[DFT-HSE06] ordered Cs1.5Rb0.5PdTeSe [P1, No. 1] (remark: doubtful: it includes the strain energy of another functional's geometry): ΔH_mix relative to Cs3RbPd2Te4 (C2) and Cs3RbPd2Se4 (C2) = 14.55 meV per atom